DFT results

Formula & Symmetry & System & Functional & Remark & Result \\
\hline
Br7IMg2V2 & No. 8 & - & rVV10 & not the ground state & net magnetization 0.50 Bohr magnetons per atom \\
F6MnV & No. 148 & - & PBEsol+DMFT & - & max. long-lived d moment (PM state) 4.872 μ_B; max. d-shell μ_inst 4.885 μ_B \\
CdMgS5Zn3 & No. 160 & +2% uniaxial deformation along [1-100], cell otherwise fixed & PBEsol & - & E(ε) − E(0) 2.657 meV per atom; σ_uniaxial (tensile > 0) 2.016 GPa \\
BGa4P4Sb & No. 160 & at a pressure of 12 GPa & r²SCAN+SOC & - & V/N 17.9 Å³ per atom \\
C2InMn2 & No. 65 & - & HSE06 & not the ground state & net magnetization 1.63 Bohr magnetons per atom \\
Au2BaSeSiTe3 & No. 1 & +1.6% axial strain in the [100] direction & MVS & - & computed smallest valence-to-conduction band gap at the same k-point 1.044 eV \\
LuTaS4 & C2/c & +1.5% uniaxial strain along [001] & PBEsol & - & E(ε) − E(0) 1.828 meV per atom; σ_uniaxial (tensile > 0) 1.936 GPa \\
Mg2WAu3 & P4/mmm & - & PBEsol & - & minimum optical phonon frequency ω_min at the Γ point (imaginary modes negative) 52.00 cm-1 \\